[r2SCAN] trigonal barium lanthanum oxide BaLa3O3 (space group P3m1) (remark: the magnetic order is undecided): maximum local magnetic moment = 0.25 μB, magnetization = 0.04 T, absolute spin polarisation at the Fermi level = 4 %, energy gain of the FM state over the most stable alternative spin configuration = 1 meV per magnetic atom
[r2SCAN] tetragonal Mn-Pd-Pt compound MnPd4Pt4 (space group I4/mmm): heat of formation = -0.22 eV per atom
[r2SCAN] rhombohedral N3O6Rh (space group R-3): net magnetic moment μ = 0.00 Bohr magnetons per atom
[r2SCAN] monoclinic barium scandium oxide BaSc2O4 (space group C2/c): heat of formation = -3.60 eV per atom